First-principles data

Compound	Space group	System	Theory	Remark	Result
SrCa3Cu4	#156	-	GGA-PBEsol	-	density of states N(E) averaged over approximately EF ± 0.4 eV 0.611 states/eV per atom
MgY2Sc	#99	neutral magnesium-on-scandium antisite (Mg_Sc), 32 atoms/cell	HSE06 hybrid DFT	-	density of states N(E) averaged over approximately EF ± 0.4 eV 1.033 states/eV per atom
Ta3Mo5	#229	-	DFT-LDA	-	density of states N(E) averaged over approximately EF ± 0.4 eV 0.578 states/eV per atom
Y7ScSi8	#12	distant dopant pair	r2SCAN+D3(BJ)-ATM	-	density of states N(E) averaged over approximately EF ± 0.4 eV 0.489 states/eV per atom; E_int of the pair (< 0 for attraction) -0.004 eV
Pd3AuP8	#148	phosphorus-site sulfur (S_P) (next to 1 P and 3 Pd), 12.5% S doping	HSEsol+SOC	-	density of states N(E) averaged over approximately EF ± 0.4 eV 0.299 states/eV per atom
V3C2	#167	neutral hydrogen at an interstitial site (H_i), 40 atoms/cell	DFT-LDA	-	density of states N(E) averaged over approximately EF ± 0.4 eV 0.572 states/eV per atom
TaTi3C4	#65	neutral carbon vacancy (V_C) (next to 2 Ta and 4 Ti), 32 atoms/cell	HSE06 hybrid DFT	-	density of states N(E) averaged over approximately EF ± 0.4 eV 0.172 states/eV per atom
LaAg2Al3	#191	lanthanum-site yttrium (Y_La), site fraction 1/9	r2SCAN meta-GGA	-	density of states N(E) averaged over approximately EF ± 0.4 eV 0.268 states/eV per atom
MoAl5	#182	aluminum-site tungsten (W_Al) (site 3 of 3), site fraction 1/30	GAM	-	density of states N(E) averaged over approximately EF ± 0.4 eV 0.304 states/eV per atom
RuCo2CuAl4	#12	cobalt-site iridium (Ir_Co), site fraction 1/8	r2SCAN+rVV10	-	density of states N(E) averaged over approximately EF ± 0.4 eV 0.341 states/eV per atom
MnPd5	#38	-	SCAN+rVV10	-	density of states N(E) averaged over approximately EF ± 0.4 eV 1.143 states/eV per atom; largest atomic spin magnetic moment 4.145 μ_B
Ba3Cr2O8	#166	barium-site calcium (Ca_Ba) (6-fold site), site fraction 1/6	GGA-PBEsol	doubtful: the cells may differ in a second way, such as a distortion that only some of them made, so their differences needn't come from the stated change	density of states N(E) averaged over approximately EF ± 0.4 eV 0.400 states/eV per atom
ZrSn3S7Te	#156	neutral tellurium-on-tin antisite (Te_Sn) (site 3 of 3), 36 atoms/cell	HSE06+D3(BJ)	-	density of states N(E) averaged over approximately EF ± 0.4 eV 0.142 states/eV per atom
Pt3Ag2	#164	platinum-site iridium (Ir_Pt) (next to 3 Ag and 9 Pt), site fraction 1/21	DFT-LDA	-	density of states N(E) averaged over approximately EF ± 0.4 eV 0.853 states/eV per atom
Zr6CuTe2	#157	-	r2SCAN meta-GGA	-	density of states N(E) averaged over approximately EF ± 0.4 eV 0.609 states/eV per atom
In3Se4	#166	-	BEEF-vdW	-	density of states N(E) averaged over approximately EF ± 0.4 eV 0.206 states/eV per atom
Y3Pt12Ga	P4/mmm	neutral Pt vacancy (site 1 of 5), 32-atom cell	r2SCAN meta-GGA	-	density of states N(E) averaged over approximately EF ± 0.4 eV 0.579 states/eV per atom
Ru9Ir5	#156	-	GGA-PBEsol	-	density of states N(E) averaged over approximately EF ± 0.4 eV 0.868 states/eV per atom
Mg2Ge	#157	magnesium-site lead (Pb_Mg) (4-fold site), site fraction 1/18	r2SCAN+rVV10	-	density of states N(E) averaged over approximately EF ± 0.4 eV 0.251 states/eV per atom
CaMgIn	#129	magnesium-site zinc (Zn_Mg), site fraction 1/16	DFT-LDA	-	density of states N(E) averaged over approximately EF ± 0.4 eV 0.522 states/eV per atom
Sr2RuGa	R3m	neutral Ga-on-Ru antisite, 28-atom cell	HSE06 hybrid DFT	-	density of states N(E) averaged over approximately EF ± 0.4 eV 0.568 states/eV per atom
PuO2	#225	-	GGA-PBEsol	doubtful	density of states N(E) averaged over approximately EF ± 0.4 eV 1.141 states/eV per atom; spin polarization P close to the Fermi level 100 %
Au3CuGa2	#59	-	GAM	-	density of states N(E) averaged over approximately EF ± 0.4 eV 0.318 states/eV per atom
La8As3Se5	#166	neutral lanthanum vacancy (V_La) (next to 2 As and 4 Se), 32 atoms/cell	HSE06 hybrid DFT	-	density of states N(E) averaged over approximately EF ± 0.4 eV 0.326 states/eV per atom
La3Ir3Ga2	#11	neutral lanthanum vacancy (V_La) (8-fold site), 32 atoms/cell	HSE06 hybrid DFT	-	density of states N(E) averaged over approximately EF ± 0.4 eV 0.488 states/eV per atom
Ti6C2NO3	#12	neutral oxygen vacancy (V_O) (site 2 of 2), 36 atoms/cell	GGA-PBEsol	-	density of states N(E) averaged over approximately EF ± 0.4 eV 0.425 states/eV per atom
Hf3S4SeTe	#8	selenium-site bismuth (Bi_Se), site fraction 1/4	rVV10	-	density of states N(E) averaged over approximately EF ± 0.4 eV 0.226 states/eV per atom
TiPtPd2	P4/mmm	-	r2SCAN+SOC	doubtful: the average over energy may be far from the value at the Fermi level itself, and can even change the other way	density of states N(E) averaged over approximately EF ± 0.4 eV 0.618 states/eV per atom
LaZnAl2Si	#107	lanthanum-site hafnium (Hf_La), site fraction 1/9	GGA-PBEsol	-	density of states N(E) averaged over approximately EF ± 0.4 eV 0.467 states/eV per atom
Fe3PtAl4	#123	-	GGA-PBEsol	-	density of states N(E) averaged over approximately EF ± 0.4 eV 0.794 states/eV per atom; spin polarization P close to the Fermi level -39.17 %; largest atomic spin magnetic moment 0.569 μ_B
Pd3Te4	#227	-	HSE12s	-	density of states N(E) averaged over approximately EF ± 0.4 eV 0.449 states/eV per atom
BaMg4Ge3	#123	neutral germanium vacancy (V_Ge) (5-fold site), 32 atoms/cell	GGA-PBEsol	-	density of states N(E) averaged over approximately EF ± 0.4 eV 0.207 states/eV per atom